When Ga substituting for In (site 3 of 5) in In5AlN5As (P1) (1 in 10) is calculated with DFT (PBEsol), the DOS near EF (about ±0.4 eV) is 0.076 states/eV per atom.
When the neutral vanadium vacancy (Vac(V)) (site 1 of 4) in V15Al intermetallic (Pm-3m) (Al-rich limit, 32-atom supercell) is calculated with rMS-RPBEl (remark: doubtful: it includes the strain energy of another functional's geometry), the E_f is 2.23 eV.
We ran DFT (PBEsol) on the (100) surface plane of nickel copper silicide (NiCu2Si) (I-4m2) (3.6 Å thick film) and found that its E_vac − EF is 4.53 eV.
We ran HSE12s on In substituting for Pd (InPd) (4-fold site) in scandium iridium palladium silicide (Sc2IrPd3Si4) (C222) (1 out of 9) and found that its DOS near EF (about ±0.4 eV) is 0.333 states/eV per atom.
When a neutral Cu-on-Rh antisite (CuRh) in RhCu intermetallic (I4_1/amd) (calculated in a cell of 32 atoms) is calculated with DFT (r2SCAN), the average displacement of first-nearest-neighbor atoms away from the defect site is -0.015 angstrom and the largest displacement magnitude among host-lattice atoms is 0.046 angstrom.
When the (001) surface plane of magnesium hafnium sulfide (MgHf2S4) (C2/m) (5.5 Å thick film) is calculated with r2SCAN+rVV10, the computed band gap Eg is 0.00 eV.
We ran DFT (r2SCAN) on the neutral Ag vacancy (VAg) (4-fold site) in barium silver copper fluoride (BaAg2CuF8) (I-4) (24-atom cell, chemical potentials of the pure elements) (remark: doubtful) and found that its E_f is 4.28 eV.
When a nanosheet of manganese palladium telluride (MnPdTe2) (R3m) (3-layer slab) is calculated with r2SCAN+rVV10, the net spin moment is 0.95 μB/atom.
We ran DFT (r2SCAN) on magnesium titanium oxide (MgTi3O6) (R-3) and found that its V/N is 10.7 A^3/atom.
When AgZnHgGaS2Se2 (Cm) is calculated with DFT (PBEsol), the transverse elastic wave velocity in the polycrystal is 1.791 km s⁻¹ and the Debye temperature from elastic constants is 210.2 K.
When mercury platinum chloride (HgPtCl6) (C2/m) is calculated with rVV10, the B0 is 25 GPa.
We ran DFT (PBEsol) on N substituting for O (NO) (next to 2 W) in tungsten titanium oxide (WTiO4) (Pmc2_1) (1 out of 16) and found that its DOS near EF (about ±0.4 eV) is 0.434 states/eV per atom.
We ran hybrid DFT (HSE06) on Mn3FeB2C2 (Pm) and found that its V/N is 9.2 A^3/atom.
When the (010) surface plane of yttrium scandium indium selenide (Y2ScIn3Se6) (C2/m) (12.0 Å thick film) is calculated with DFT (PBEsol), the ionization potential is 3.72 eV.
When the (100) surface plane of tetragonal YSF (14.9 Å thick film) is calculated with hybrid DFT (HSE06), the conduction band minimum below the vacuum level is 3.56 eV.
When SrAl2Ge2O8 (P-3) is calculated with DFT (r2SCAN) (remark: doubtful), the direction-averaged hole mass mh (harmonic mean) is 5.878 m0.
When Mn substituting for Ru (MnRu) in Ru2Ir3Zn intermetallic (P4/mmm) (25% Mn doping) is calculated with DFT (LDA), the DOS near EF (about ±0.4 eV) is 0.818 states/eV per atom, the spin polarization near EF is 6.73 %, the total spin moment per cell is 1.145 μB and the highest spin moment of any atom is 1.592 μB.
When a neutral interstitial He atom (He(i)) in Ba5Ca intermetallic (P4/mmm) (calculated in a cell of 24 atoms) is calculated with DFT (PBEsol), the DOS near EF (about ±0.4 eV) is 1.421 states/eV per atom.
We ran DFT (LDA) on Co substituting for Pt (CoPt) in PtNi3CuAl3 intermetallic (P4mm) (1 out of 4) and found that its DOS near EF (about ±0.4 eV) is 0.458 states/eV per atom.
When the (11-20) surface of HfZrCN (P3m1) (4.8 Å film) is calculated with DFT (r2SCAN), the E_vac − EF is 3.40 eV.
We ran DFT (r2SCAN) on the (11-20) surface plane of strontium gold arsenide (SrAuAs) (P-6m2) (11.0 Å thick film) and found that its computed band gap Eg is 0.00 eV.
We ran DFT (r2SCAN) on Mn6Sn2CN (C2/m) (remark: doubtful) and found that its Mn3SnN–Mn3SnC mixing energy (Cmcm endmembers as reference) is 3.548 meV/atom.
When a nanosheet of palladium selenide (Pd2Se3) (Cmcm) (1 ML) is calculated with TASK, the ionization potential is 4.83 eV.
We ran OFR2 on Ru substituting for Zr (RuZr) in AlB2-type ZrB2 (P6/mmm) (1 out of 8) and found that its substitution energy is 4.07 eV.